Relaxed structures from a DFT study of a Ge vacancy near the interface of SiO2 on relaxed Si0.25Ge0.75(001)

They can include metastable forms and reference structures, such as a clean host or a free molecule. Learned potentials proposed many of the starting structures, and made any amorphous part.

A periodic cell (Ge69H4O72Si66, charge +1, net moment 1 μB), relaxed in r2SCAN:
211
Lattice="11.2212 0 0 0 11.2212 0 0.0683 0.5976 30.4881" pbc="T T T"
O 10.731 5.404 0.222
O 3.641 0.013 0.364
O 11.165 0.328 0.361
O 5.34 9.309 0.436
Ge 6.755 1.169 0.502
Ge 1.701 7.458 0.568
Si 4.814 4.823 0.711
Si 6.702 6.39 0.726
Si 0.964 1.51 0.86
Si 10.108 10.399 0.853
Si 9.661 4.425 0.968
Si 5.866 8.383 1.684
Si 2.842 0.442 1.76
Ge 5.729 2.943 1.897
Ge 2.904 5.79 1.897
Ge 8.374 0.174 2.101
Ge 0.14 8.747 2.079
Ge 10.992 2.881 2.317
Ge 8.352 5.794 2.321
Ge 4.227 1.646 3.304
Ge 1.445 4.373 3.336
Ge 4.308 7.252 3.259
Ge 7.016 9.8 3.295
Ge 1.756 10.112 3.333
Ge 9.881 7.314 3.446
Ge 7.073 4.189 3.542
Ge 9.721 1.329 3.829
Ge 5.591 0.1 4.672
Si 2.858 3.008 4.738
Ge 0.038 5.788 4.771
Ge 5.608 5.756 4.792
Si 2.961 8.624 4.773
Si 8.456 8.655 4.818
Si 8.423 2.925 5.033
Ge 1.435 1.398 5.838
Si 9.775 10.247 5.931
Si 4.162 4.407 6.143
Ge 7.088 7.17 6.138
Ge 1.448 7.272 6.092
Ge 6.926 1.536 6.21
Si 9.874 4.371 6.184
Si 4.278 9.97 6.162
Ge 0.074 2.865 7.416
Ge 11.205 8.78 7.387
Ge 2.836 0.157 7.477
Ge 2.797 5.813 7.539
Ge 5.657 8.585 7.544
Ge 8.419 0.17 7.559
Ge 5.542 3.02 7.56
Ge 8.485 5.773 7.57
Ge 9.85 1.595 8.935
Ge 1.427 4.319 8.906
Ge 9.842 7.29 8.904
Ge 1.439 10.002 8.938
Ge 4.17 1.601 8.971
Ge 7.05 4.36 8.967
Ge 4.214 7.207 8.957
Ge 7.051 9.962 8.981
Si 8.477 2.988 10.347
Ge 11.211 5.764 10.298
Si 2.82 3.006 10.371
Ge 5.604 5.771 10.366
Si 2.833 8.603 10.352
Si 8.441 8.611 10.368
Ge 5.618 11.396 10.369
Ge 11.24 11.394 10.38
Ge 7.083 1.611 11.746
Si 4.205 4.372 11.736
Si 9.818 4.37 11.723
Ge 1.448 7.147 11.703
Ge 7.029 7.203 11.743
Si 4.222 9.976 11.719
Si 9.813 9.976 11.712
Ge 1.447 1.624 11.773
Ge 5.654 3.059 13.129
Ge 8.421 5.742 13.118
Ge 11.176 8.536 13.051
Ge 2.897 11.399 13.13
Ge 11.23 3.039 13.181
Ge 2.818 5.722 13.174
Ge 5.577 8.592 13.164
Ge 8.479 11.374 13.154
Ge 1.389 9.95 14.386
Ge 9.829 7.101 14.536
Ge 4.341 1.613 14.554
Ge 9.834 1.617 14.6
Ge 4.135 7.191 14.607
Ge 7.082 9.935 14.556
Ge 1.44 4.355 14.703
Ge 6.997 4.468 14.651
Si 8.502 8.541 15.918
Si 2.656 8.596 15.897
Ge 0.077 11.35 15.912
Si 2.88 2.879 16.015
Si 8.423 3.028 15.961
Ge 5.76 11.38 15.985
Ge 11.233 5.828 16.119
Ge 5.564 5.923 16.114
Ge 3.772 10.371 17.002
Si 2.039 0.861 17.09
Si 10.303 9.53 17.102
Si 7.223 1.566 17.336
Si 0.827 7.844 17.253
Si 4.268 4.297 17.356
Si 7.054 7.393 17.418
Ge 9.9 4.207 17.466
H 10.923 3.157 17.924
O 8.433 0.932 18.281
O 7.744 6.272 18.362
Si 5.54 2.665 18.533
O 3.312 5.091 18.472
O 6.482 8.541 18.455
H 3.971 10.012 18.471
O 9.895 9.973 18.638
O 1.855 0.799 18.747
O 4.364 1.587 18.936
O 1.015 7.706 18.899
Si 8.875 5.495 19.214
Si 9.001 11.102 19.381
O 0.899 5.206 19.596
Si 2.928 1.575 19.688
Si 2.393 4.622 19.727
O 2.292 3.039 19.796
O 9.946 6.594 19.761
O 6.178 3.182 19.927
Si 0.329 6.68 19.955
Si 6.642 9.164 19.95
O 7.686 10.393 20.01
O 9.937 0.621 20.498
O 8.139 4.816 20.495
O 5.193 9.685 20.485
Si 6.69 4.274 20.986
O 5.583 5.452 21.037
O 7.155 8.03 21.006
O 2.987 5.109 21.136
O 3.177 0.989 21.154
O 3.936 7.511 21.264
O 0.69 7.075 21.471
Si 4.209 5.979 21.696
Si 4.397 8.99 21.728
Si 10.542 11.464 21.969
O 3.108 9.835 22.192
O 10.069 9.936 22.178
O 0.935 11.477 22.174
O 6.83 3.513 22.39
Si 2.542 11.353 22.359
Si 6.931 8.014 22.617
O 5.512 8.775 22.913
O 9.891 1.212 23.084
Si 0.492 6.816 23.052
O 6.925 6.493 23.153
O 4.206 5.817 23.305
O 11.037 5.383 23.382
O 8.112 8.746 23.401
Si 9.668 9.105 23.493
O 10.671 7.876 23.647
O 3.079 0.664 23.791
O 1.901 6.951 23.825
Si 6.547 3.069 23.914
O 5.17 2.247 24.067
Si 9.31 1.918 24.418
O 7.706 2.044 24.361
O 9.924 3.387 24.524
Si 3.202 6.275 24.495
Si 10.163 4.956 24.678
Si 7.183 5.924 24.653
O 6.531 4.442 24.795
O 8.78 5.782 24.831
O 9.806 9.969 24.812
Si 4.066 1.376 24.863
O 2.82 4.979 25.37
O 3.935 7.363 25.437
O 3.176 2.401 25.735
O 6.546 7.001 25.698
O 9.696 1.113 25.772
O 4.748 11.548 25.911
O 11.007 5.234 26.028
Si 10.234 10.842 26.056
O 0.629 10.852 26.207
Si 3.235 3.847 26.434
Si 5.198 7.58 26.426
O 5.211 9.143 26.869
O 4.685 4.149 27.085
Si 4.523 10.581 27.203
O 9.609 10.16 27.392
O 2.923 10.458 27.447
Si 10.766 5.12 27.611
Si 1.436 11.037 27.6
O 2.224 3.835 27.674
O 5.034 6.688 27.772
O 1.348 1.372 28.001
O 9.259 5.61 27.982
O 10.959 3.584 28.136
Si 5.266 5.144 28.21
O 0.607 6.123 28.336
O 6.829 4.741 28.366
Si 1.182 2.903 28.458
O 5.119 11.186 28.612
O 0.653 10.162 28.727
Si 10.312 9.691 28.768
Si 8.098 5.427 29.083
O 10.321 8.107 29.078
O 4.535 4.973 29.649
Si 0.206 7.035 29.62
O 7.553 6.83 29.742
H 7.566 2.299 29.771
O 1.484 2.979 30.043
O 9.507 10.401 29.978
Si 5.156 11.362 30.24
O 8.701 4.483 30.283
H 2.785 9.039 30.48

A periodic cell (Ge69H4O72Si66, charge +1, net moment 1 μB), relaxed in r2SCAN:
211
Lattice="11.2212 0 0 0 11.2212 0 0.0683 0.5976 30.4881" pbc="T T T"
O 10.704 5.463 0.178
O 3.669 0.04 0.346
O 11.186 0.32 0.37
Ge 6.792 1.165 0.525
Ge 1.722 7.438 0.515
O 5.349 9.32 0.454
Si 4.828 4.819 0.712
Si 6.709 6.396 0.723
Si 0.988 1.51 0.842
Si 10.119 10.397 0.85
Si 9.668 4.459 0.933
Si 2.864 0.431 1.746
Si 5.892 8.394 1.695
Ge 5.73 2.932 1.907
Ge 2.923 5.8 1.884
Ge 0.117 8.681 2.021
Ge 8.427 0.188 2.14
Ge 11.031 2.951 2.236
Ge 8.352 5.784 2.319
Ge 1.822 9.945 3.184
Ge 4.223 1.63 3.317
Ge 1.463 4.397 3.327
Ge 4.323 7.255 3.258
Ge 7.047 9.812 3.316
Ge 7.079 4.178 3.546
Ge 9.881 7.289 3.457
Ge 9.824 1.457 3.772
Ge 5.601 0.096 4.679
Si 2.832 2.994 4.733
Ge 5.599 5.734 4.804
Ge 0.041 5.776 4.779
Si 2.954 8.609 4.796
Si 8.458 8.624 4.833
Si 8.448 2.927 5.041
Ge 1.34 1.474 5.885
Ge 1.449 7.243 6.117
Si 9.777 10.093 6.082
Ge 6.956 1.515 6.207
Si 4.155 4.372 6.15
Si 9.861 4.391 6.213
Ge 7.062 7.163 6.152
Si 4.26 9.987 6.163
Ge 2.779 0.153 7.463
Ge 0.047 2.909 7.474
Ge 2.805 5.787 7.549
Ge 5.635 8.592 7.55
Ge 11.217 8.692 7.475
Ge 8.427 0.153 7.585
Ge 5.549 2.986 7.555
Ge 8.458 5.773 7.588
Ge 1.423 4.332 8.947
Ge 4.146 1.588 8.963
Ge 9.841 1.589 8.966
Ge 7.034 4.343 8.978
Ge 4.208 7.199 8.968
Ge 9.821 7.246 8.962
Ge 1.432 9.989 8.968
Ge 7.035 9.956 9.001
Ge 11.201 5.744 10.345
Si 2.816 2.996 10.38
Si 8.46 2.976 10.364
Ge 5.596 5.76 10.373
Si 2.832 8.591 10.369
Si 8.426 8.602 10.387
Ge 5.594 11.386 10.375
Ge 11.231 11.385 10.399
Si 4.195 4.365 11.749
Ge 1.437 7.146 11.726
Si 4.213 9.965 11.738
Si 9.798 9.97 11.729
Ge 1.443 1.616 11.787
Ge 7.061 1.604 11.759
Si 9.804 4.347 11.75
Ge 7.017 7.19 11.759
Ge 5.641 3.055 13.143
Ge 8.41 5.731 13.131
Ge 11.166 8.535 13.067
Ge 2.889 11.392 13.142
Ge 11.223 3.023 13.198
Ge 2.81 5.715 13.185
Ge 5.569 8.581 13.175
Ge 8.462 11.37 13.164
Ge 1.379 9.949 14.4
Ge 9.82 7.092 14.544
Ge 4.331 1.607 14.567
Ge 9.822 1.608 14.613
Ge 4.126 7.184 14.619
Ge 7.07 9.927 14.567
Ge 1.432 4.347 14.715
Ge 6.985 4.463 14.665
Si 8.494 8.534 15.922
Si 2.65 8.593 15.904
Ge 0.067 11.346 15.927
Si 2.872 2.875 16.029
Si 8.415 3.025 15.972
Ge 5.75 11.372 15.993
Ge 11.227 5.821 16.125
Ge 5.555 5.92 16.128
Ge 3.761 10.367 17.013
Si 2.03 0.859 17.103
Si 10.296 9.519 17.104
Si 7.214 1.558 17.339
Si 0.822 7.838 17.253
Si 4.261 4.294 17.371
Si 7.049 7.39 17.424
Ge 9.894 4.205 17.475
H 10.917 3.155 17.936
O 8.428 0.919 18.278
O 7.738 6.271 18.371
Si 5.539 2.662 18.541
O 3.302 5.086 18.487
O 6.48 8.544 18.458
H 3.961 10.009 18.482
O 9.887 9.955 18.642
O 1.848 0.8 18.761
O 4.357 1.592 18.948
O 1.015 7.705 18.898
Si 8.874 5.498 19.219
Si 9.001 11.094 19.379
O 0.893 5.212 19.622
Si 2.921 1.577 19.7
Si 2.385 4.622 19.745
O 2.282 3.039 19.819
O 9.942 6.602 19.764
O 6.194 3.17 19.931
Si 0.325 6.692 19.961
Si 6.643 9.164 19.953
O 7.688 10.391 20.021
O 9.949 0.616 20.483
O 8.144 4.819 20.503
O 5.196 9.688 20.491
Si 6.698 4.267 20.989
O 5.582 5.438 21.035
O 7.153 8.023 21.005
O 3.177 0.987 21.164
O 2.983 5.113 21.151
O 3.948 7.509 21.265
O 0.681 7.115 21.472
Si 4.216 5.976 21.699
Si 4.404 8.988 21.733
Si 10.546 11.462 21.957
O 3.113 9.829 22.199
O 10.059 9.939 22.173
O 0.937 11.465 22.18
O 6.844 3.508 22.395
Si 2.545 11.346 22.366
Si 6.933 8.004 22.615
O 5.521 8.774 22.917
O 9.891 1.22 23.06
Si 0.501 6.852 23.053
O 6.916 6.483 23.151
O 4.221 5.821 23.308
O 11.032 5.423 23.371
O 8.125 8.717 23.399
Si 9.668 9.119 23.496
O 10.71 7.924 23.681
O 3.084 0.658 23.798
O 1.917 6.964 23.813
Si 6.558 3.063 23.916
O 5.175 2.249 24.063
Si 9.317 1.932 24.391
O 7.709 2.025 24.365
O 9.893 3.417 24.452
Si 3.21 6.283 24.489
Si 10.155 4.975 24.655
Si 7.184 5.924 24.653
O 6.553 4.434 24.801
O 8.783 5.813 24.831
O 9.761 10.012 24.803
Si 4.074 1.378 24.861
O 2.82 4.985 25.357
O 3.934 7.37 25.44
O 9.756 1.162 25.75
O 3.184 2.407 25.729
O 6.542 6.997 25.7
O 4.764 11.559 25.914
O 11.004 5.202 26.011
Si 10.245 10.873 26.035
O 0.642 10.824 26.178
Si 3.236 3.856 26.421
Si 5.198 7.584 26.427
O 5.218 9.148 26.867
O 4.682 4.162 27.079
Si 4.538 10.589 27.203
O 9.61 10.222 27.382
O 2.936 10.473 27.444
Si 10.761 5.119 27.594
Si 1.443 11.043 27.57
O 2.217 3.848 27.654
O 5.029 6.698 27.777
O 1.332 1.384 27.938
O 9.257 5.619 27.961
O 10.96 3.595 28.153
Si 5.263 5.152 28.207
O 0.603 6.138 28.295
Si 1.187 2.903 28.434
O 6.828 4.753 28.354
O 5.142 11.184 28.613
Si 10.314 9.73 28.748
O 0.658 10.191 28.714
O 10.326 8.141 29.025
Si 8.098 5.441 29.066
Si 0.204 7.063 29.566
O 4.541 4.973 29.651
O 7.557 6.842 29.735
H 7.6 2.308 29.799
O 1.529 2.941 30.012
O 9.509 10.422 29.969
Si 5.186 11.368 30.24
O 8.704 4.495 30.262
H 2.796 9.047 30.458

A periodic cell (Ge69H4O72Si66, charge +2), relaxed in r2SCAN:
211
Lattice="11.2212 0 0 0 11.2212 0 0.0683 0.5976 30.4881" pbc="T T T"
H 2.722 8.45 0.002
O 10.742 5.404 0.237
O 3.639 0.011 0.365
O 11.159 0.333 0.368
O 5.343 9.315 0.438
Ge 6.745 1.175 0.487
Ge 1.7 7.465 0.562
Si 4.811 4.825 0.7
Si 6.701 6.391 0.716
Si 10.104 10.401 0.847
Si 0.96 1.516 0.855
Si 9.661 4.428 0.964
Si 5.865 8.383 1.677
Si 2.842 0.447 1.754
Ge 5.728 2.949 1.892
Ge 2.9 5.793 1.891
Ge 8.359 0.177 2.088
Ge 0.142 8.757 2.085
Ge 10.988 2.881 2.324
Ge 8.351 5.799 2.318
Ge 4.228 1.653 3.299
Ge 1.442 4.375 3.33
Ge 4.304 7.253 3.251
Ge 7.015 9.799 3.29
Ge 1.755 10.132 3.342
Ge 9.881 7.32 3.438
Ge 7.066 4.199 3.535
Ge 9.693 1.33 3.816
Ge 5.59 0.103 4.669
Si 2.852 3.006 4.738
Ge 0.036 5.792 4.776
Ge 5.605 5.765 4.788
Si 2.961 8.624 4.766
Si 8.459 8.664 4.819
Si 8.412 2.938 5.027
Ge 1.447 1.374 5.836
Si 9.769 10.262 5.939
Si 4.161 4.411 6.139
Ge 7.09 7.172 6.139
Ge 1.448 7.276 6.088
Ge 6.923 1.542 6.206
Si 9.874 4.371 6.182
Si 4.281 9.967 6.156
Ge 0.08 2.855 7.409
Ge 11.202 8.789 7.389
Ge 2.845 0.148 7.485
Ge 2.797 5.815 7.543
Ge 5.656 8.586 7.548
Ge 8.416 0.189 7.567
Ge 5.54 3.028 7.564
Ge 8.484 5.774 7.575
Ge 9.855 1.601 8.938
Ge 1.431 4.315 8.903
Ge 9.842 7.291 8.904
Ge 1.44 10 8.939
Ge 4.173 1.602 8.967
Ge 7.05 4.363 8.969
Ge 4.216 7.206 8.957
Ge 7.057 9.962 8.975
Ge 11.214 5.766 10.298
Si 2.821 3.002 10.376
Si 8.48 2.991 10.354
Ge 5.603 5.774 10.375
Si 2.833 8.604 10.359
Si 8.44 8.615 10.374
Ge 5.623 11.4 10.373
Ge 11.243 11.396 10.385
Ge 7.088 1.612 11.748
Si 4.207 4.368 11.738
Si 9.823 4.371 11.724
Ge 1.456 7.143 11.704
Ge 7.035 7.202 11.746
Si 4.229 9.974 11.716
Si 9.819 9.974 11.713
Ge 1.449 1.621 11.777
Ge 5.658 3.058 13.137
Ge 8.427 5.744 13.123
Ge 11.178 8.532 13.057
Ge 2.904 11.399 13.136
Ge 11.234 3.042 13.187
Ge 2.821 5.718 13.181
Ge 5.58 8.593 13.172
Ge 8.484 11.374 13.161
Ge 1.4 9.941 14.384
Ge 9.836 7.096 14.543
Ge 4.348 1.609 14.559
Ge 9.84 1.615 14.605
Ge 4.142 7.187 14.61
Ge 7.089 9.932 14.559
Ge 1.444 4.353 14.71
Ge 7.005 4.467 14.654
Si 8.507 8.539 15.922
Si 2.663 8.592 15.901
Ge 0.086 11.345 15.911
Si 2.887 2.877 16.016
Si 8.43 3.03 15.968
Ge 5.766 11.377 15.991
Ge 11.236 5.823 16.129
Ge 5.571 5.92 16.117
Ge 3.781 10.366 17.006
Si 2.049 0.856 17.09
Si 10.306 9.527 17.107
Si 7.23 1.565 17.34
Si 0.832 7.843 17.259
Si 4.273 4.295 17.359
Si 7.058 7.392 17.424
Ge 9.907 4.202 17.48
H 10.933 3.149 17.922
O 8.444 0.933 18.274
O 7.752 6.264 18.352
Si 5.543 2.663 18.541
O 3.312 5.094 18.46
O 6.483 8.537 18.455
H 3.983 10.006 18.473
O 9.899 9.976 18.636
O 1.86 0.792 18.741
O 4.365 1.585 18.933
O 1.02 7.709 18.9
Si 8.877 5.497 19.223
Si 9.003 11.104 19.384
O 0.9 5.207 19.58
Si 2.927 1.575 19.688
Si 2.393 4.622 19.718
O 2.29 3.039 19.772
O 9.95 6.598 19.755
O 6.186 3.184 19.926
Si 0.334 6.679 19.957
Si 6.64 9.165 19.952
O 7.681 10.397 19.997
O 9.935 0.622 20.499
O 8.139 4.821 20.499
O 5.188 9.684 20.478
Si 6.689 4.278 20.993
O 5.581 5.454 21.034
O 7.157 8.036 21.007
O 2.988 5.105 21.125
O 3.172 0.997 21.155
O 3.93 7.511 21.255
O 0.698 7.063 21.471
Si 4.205 5.98 21.692
Si 4.39 8.99 21.723
Si 10.537 11.463 21.973
O 3.101 9.836 22.18
O 10.068 9.933 22.174
O 0.93 11.482 22.174
O 6.826 3.514 22.393
Si 2.536 11.354 22.359
Si 6.926 8.021 22.62
O 5.504 8.776 22.907
O 9.878 1.206 23.086
Si 0.488 6.805 23.052
O 6.925 6.499 23.152
O 4.196 5.818 23.3
O 11.039 5.367 23.379
O 8.101 8.763 23.404
Si 9.664 9.1 23.488
O 10.648 7.855 23.628
O 3.075 0.661 23.789
O 1.891 6.95 23.833
Si 6.539 3.072 23.917
O 5.162 2.249 24.068
Si 9.302 1.913 24.423
O 7.699 2.051 24.368
O 9.931 3.376 24.537
Si 3.197 6.275 24.494
Si 10.163 4.947 24.676
Si 7.182 5.924 24.651
O 6.518 4.447 24.794
O 8.777 5.769 24.827
O 9.83 9.954 24.811
Si 4.06 1.374 24.861
O 2.82 4.978 25.37
O 3.935 7.361 25.434
O 3.169 2.396 25.738
O 6.55 7.002 25.7
O 9.68 1.1 25.773
O 4.743 11.545 25.908
O 11.008 5.238 26.024
Si 10.234 10.836 26.055
O 0.628 10.863 26.218
Si 3.232 3.843 26.431
Si 5.198 7.578 26.422
O 5.208 9.14 26.872
O 4.683 4.14 27.085
Si 4.519 10.578 27.197
O 9.609 10.148 27.391
O 2.922 10.456 27.457
Si 10.766 5.119 27.605
Si 1.435 11.038 27.608
O 2.224 3.834 27.676
O 5.034 6.685 27.77
O 1.35 1.369 28.027
O 9.261 5.612 27.982
O 10.956 3.584 28.134
Si 5.263 5.141 28.202
O 0.606 6.12 28.34
O 6.826 4.737 28.371
Si 1.18 2.906 28.457
O 5.118 11.186 28.608
O 0.651 10.157 28.734
Si 10.311 9.685 28.765
Si 8.097 5.428 29.075
O 10.316 8.103 29.091
O 4.532 4.972 29.646
Si 0.203 7.031 29.619
O 7.554 6.832 29.739
H 7.562 2.317 29.767
O 1.47 2.996 30.049
O 9.506 10.396 29.979
Si 5.151 11.362 30.229
O 8.701 4.488 30.283

A periodic cell (Ge69H4O72Si66, charge +2), relaxed in r2SCAN:
211
Lattice="11.2212 0 0 0 11.2212 0 0.0683 0.5976 30.4881" pbc="T T T"
O 10.693 5.488 0.174
O 3.676 0.05 0.332
O 11.189 0.32 0.376
Ge 6.796 1.166 0.521
Ge 1.728 7.427 0.485
O 5.347 9.33 0.468
Si 4.827 4.813 0.7
Si 6.707 6.396 0.71
Si 0.992 1.512 0.829
Si 10.12 10.396 0.838
Si 9.662 4.474 0.917
Si 2.872 0.428 1.73
Si 5.896 8.393 1.692
Ge 5.729 2.93 1.903
Ge 2.924 5.8 1.872
Ge 0.109 8.66 1.993
Ge 8.435 0.191 2.139
Ge 11.039 2.975 2.206
Ge 8.343 5.784 2.316
Ge 1.858 9.875 3.117
Ge 4.219 1.621 3.315
Ge 1.462 4.402 3.32
Ge 4.323 7.25 3.252
Ge 7.053 9.818 3.319
Ge 7.072 4.178 3.542
Ge 9.886 7.278 3.452
Ge 9.828 1.506 3.739
Ge 5.6 0.093 4.678
Si 2.806 2.975 4.724
Ge 5.587 5.725 4.803
Ge 0.038 5.769 4.783
Si 2.953 8.602 4.796
Si 8.462 8.616 4.826
Si 8.448 2.936 5.038
Ge 1.312 1.498 5.945
Ge 1.452 7.229 6.119
Ge 6.955 1.516 6.201
Si 4.143 4.355 6.153
Si 9.851 4.399 6.223
Ge 7.044 7.159 6.165
Si 4.251 9.992 6.161
Si 9.727 9.994 6.222
Ge 0.028 2.93 7.503
Ge 0.025 8.658 7.522
Ge 2.766 11.364 7.468
Ge 8.421 0.185 7.61
Ge 5.545 2.979 7.555
Ge 2.807 5.779 7.553
Ge 8.447 5.775 7.598
Ge 5.623 8.599 7.553
Ge 4.138 1.587 8.966
Ge 9.846 1.595 8.998
Ge 1.43 4.338 8.967
Ge 7.025 4.338 8.987
Ge 4.207 7.192 8.976
Ge 9.804 7.23 8.993
Ge 7.029 9.947 9.011
Ge 1.44 9.989 8.998
Si 2.814 2.99 10.39
Si 8.455 2.977 10.376
Ge 11.202 5.74 10.364
Ge 5.594 5.759 10.381
Si 2.836 8.588 10.383
Si 8.425 8.609 10.401
Ge 5.589 11.392 10.379
Ge 11.233 11.383 10.419
Ge 1.44 7.145 11.74
Si 4.221 9.958 11.746
Si 9.799 9.971 11.745
Ge 1.444 1.615 11.802
Ge 7.055 1.606 11.769
Si 9.799 4.343 11.763
Si 4.195 4.362 11.757
Ge 7.016 7.188 11.768
Ge 8.412 5.731 13.137
Ge 11.163 8.532 13.078
Ge 2.897 11.394 13.149
Ge 11.225 3.024 13.209
Ge 5.641 3.056 13.15
Ge 2.81 5.711 13.193
Ge 5.573 8.58 13.185
Ge 8.458 11.37 13.174
Ge 1.388 9.942 14.399
Ge 4.337 1.607 14.576
Ge 9.818 1.61 14.621
Ge 9.821 7.084 14.554
Ge 4.131 7.179 14.624
Ge 7.07 9.925 14.575
Ge 1.435 4.347 14.724
Ge 6.987 4.464 14.672
Si 8.497 8.53 15.922
Si 2.656 8.591 15.904
Ge 0.072 11.345 15.92
Si 2.877 2.875 16.03
Si 8.418 3.03 15.979
Ge 5.752 11.372 16
Ge 11.228 5.816 16.134
Ge 5.558 5.917 16.132
Ge 3.766 10.364 17.017
Si 2.036 0.86 17.1
Si 10.298 9.516 17.099
Si 7.216 1.559 17.343
Si 0.827 7.836 17.252
Si 4.264 4.294 17.378
Si 7.052 7.387 17.428
Ge 9.901 4.2 17.488
H 10.925 3.145 17.93
O 8.436 0.919 18.267
O 7.745 6.26 18.359
O 3.298 5.09 18.479
O 6.486 8.54 18.457
H 3.969 10.002 18.483
Si 5.541 2.66 18.551
O 9.894 9.961 18.63
O 1.849 0.8 18.752
O 4.354 1.593 18.945
O 1.019 7.709 18.893
Si 8.878 5.501 19.227
Si 9.006 11.097 19.375
O 0.892 5.219 19.616
Si 2.917 1.58 19.7
Si 2.383 4.626 19.742
O 2.277 3.042 19.801
O 9.945 6.611 19.755
O 6.207 3.165 19.934
Si 0.327 6.699 19.962
Si 6.647 9.164 19.955
O 7.69 10.393 20.007
O 9.955 0.619 20.473
O 8.147 4.822 20.506
O 5.198 9.687 20.484
Si 6.702 4.266 20.996
O 5.583 5.433 21.029
O 7.16 8.025 21.004
O 2.986 5.111 21.145
O 3.17 0.991 21.161
O 3.953 7.508 21.258
O 0.683 7.127 21.468
Si 4.219 5.976 21.695
Si 4.405 8.987 21.728
Si 10.544 11.462 21.951
O 3.114 9.829 22.189
O 10.047 9.943 22.162
O 0.935 11.459 22.177
O 6.848 3.508 22.399
Si 2.543 11.344 22.364
Si 6.935 8.004 22.617
O 5.522 8.775 22.912
O 9.888 1.225 23.047
O 6.913 6.482 23.149
Si 0.505 6.865 23.052
O 4.223 5.82 23.304
O 11.034 5.438 23.364
O 8.126 8.714 23.404
Si 9.667 9.127 23.493
O 10.718 7.941 23.681
O 3.085 0.656 23.793
O 1.923 6.972 23.805
Si 6.561 3.061 23.92
O 5.173 2.255 24.065
Si 9.317 1.938 24.379
O 7.706 2.015 24.367
O 9.875 3.43 24.42
Si 3.211 6.285 24.483
Si 10.152 4.981 24.642
Si 7.187 5.926 24.652
O 6.563 4.432 24.805
O 8.787 5.828 24.83
O 9.76 10.03 24.793
Si 4.072 1.379 24.857
O 2.815 4.986 25.346
O 3.935 7.367 25.439
O 9.778 1.182 25.739
O 3.177 2.404 25.725
O 6.543 6.995 25.703
O 4.761 11.56 25.912
O 11.002 5.184 26.002
Si 10.252 10.889 26.023
O 0.648 10.823 26.174
Si 3.23 3.856 26.409
Si 5.198 7.584 26.424
O 5.22 9.147 26.866
O 4.675 4.161 27.072
Si 4.541 10.588 27.196
O 9.61 10.245 27.373
O 2.941 10.474 27.455
O 2.21 3.853 27.644
Si 10.756 5.111 27.582
Si 1.447 11.043 27.567
O 5.026 6.7 27.779
O 1.331 1.383 27.939
O 9.254 5.618 27.954
O 10.956 3.595 28.16
Si 5.256 5.152 28.197
O 0.595 6.136 28.284
Si 1.187 2.904 28.424
O 6.82 4.751 28.355
O 5.154 11.179 28.609
Si 10.312 9.742 28.732
O 0.657 10.195 28.714
O 10.319 8.152 29.01
Si 8.093 5.442 29.053
Si 0.191 7.069 29.541
O 4.536 4.969 29.646
O 7.558 6.844 29.73
H 7.611 2.323 29.807
O 1.536 2.942 30.005
O 9.506 10.426 29.962
Si 5.192 11.368 30.229
O 8.699 4.502 30.257
H 2.806 9.044 30.454
